lacroixite (NaAl(PO4)F), at T = 300 K | DFT (r2SCAN) | frequency at which the normalised accumulated lattice thermal conductivity reaches 50% 133 cm-1 | frequency at which the normalised accumulated lattice thermal conductivity reaches 90% 413 cm-1
CuFeCr4Se4S4 [F-43m], at T = 600 K | DFT (r2SCAN) | frequency at which the normalised accumulated lattice thermal conductivity reaches 50% 47 cm-1 | frequency at which the normalised accumulated lattice thermal conductivity reaches 90% 88 cm-1
Ba4AgCuO6 [Cmcm], at T = 600 K | DFT (r2SCAN) | frequency at which the normalised accumulated lattice thermal conductivity reaches 50% 43 cm-1 | frequency at which the normalised accumulated lattice thermal conductivity reaches 90% 139 cm-1
inverse trirutile Cr2TeO6, at T = 600 K | r²SCAN+U | frequency at which the normalised accumulated lattice thermal conductivity reaches 50% 103 cm-1 | frequency at which the normalised accumulated lattice thermal conductivity reaches 90% 269 cm-1
Ag2CdGeS4 [I-42m], at T = 300 K | DFT (r2SCAN) | frequency at which the normalised accumulated lattice thermal conductivity reaches 50% 29 cm-1 | frequency at which the normalised accumulated lattice thermal conductivity reaches 90% 131 cm-1
TiP2Se6 [R3], at T = 600 K | r²SCAN+rVV10 | frequency at which the normalised accumulated lattice thermal conductivity reaches 50% 36 cm-1 | frequency at which the normalised accumulated lattice thermal conductivity reaches 90% 88 cm-1
trechmannite (AgAsS2), at T = 300 K | DFT (r2SCAN) | frequency at which the normalised accumulated lattice thermal conductivity reaches 50% 21 cm-1 | frequency at which the normalised accumulated lattice thermal conductivity reaches 90% 38 cm-1
YAgCr2O8 [I-4], at T = 300 K | DFT (r2SCAN) | frequency at which the normalised accumulated lattice thermal conductivity reaches 50% 59 cm-1 | frequency at which the normalised accumulated lattice thermal conductivity reaches 90% 250 cm-1
Cu2O3 [Fdd2], at 300 K | DFT (r2SCAN) | frequency at which the normalised accumulated lattice thermal conductivity reaches 50% 84 cm-1 | frequency at which the normalised accumulated lattice thermal conductivity reaches 90% 168 cm-1
AuAlTe [C2/m], at 300 K | r²SCAN+rVV10 | frequency at which the normalised accumulated lattice thermal conductivity reaches 50% 31 cm-1 | frequency at which the normalised accumulated lattice thermal conductivity reaches 90% 72 cm-1
Li2S [Pnma], at 300 K | DFT (r2SCAN) | frequency at which the normalised accumulated lattice thermal conductivity reaches 50% 74 cm-1 | frequency at which the normalised accumulated lattice thermal conductivity reaches 90% 229 cm-1
C15 TaCo2, at T = 600 K | DFT (r2SCAN) | frequency at which the normalised accumulated lattice thermal conductivity reaches 50% 151 cm-1 | frequency at which the normalised accumulated lattice thermal conductivity reaches 90% 228 cm-1
Sr6CdHf(BO3)6 [R-3], at T = 600 K | DFT (r2SCAN) | frequency at which the normalised accumulated lattice thermal conductivity reaches 50% 46 cm-1 | frequency at which the normalised accumulated lattice thermal conductivity reaches 90% 158 cm-1
β-calcium tetraborate, at T = 300 K | DFT (r2SCAN) | frequency at which the normalised accumulated lattice thermal conductivity reaches 50% 137 cm-1 | frequency at which the normalised accumulated lattice thermal conductivity reaches 90% 562 cm-1
HfZrO4 [I41/a], at 300 K | DFT (r2SCAN) | frequency at which the normalised accumulated lattice thermal conductivity reaches 50% 188 cm-1 | frequency at which the normalised accumulated lattice thermal conductivity reaches 90% 505 cm-1
Cu3TaTeS3 [R3m], at T = 300 K | DFT (r2SCAN) | frequency at which the normalised accumulated lattice thermal conductivity reaches 50% 41 cm-1 | frequency at which the normalised accumulated lattice thermal conductivity reaches 90% 61 cm-1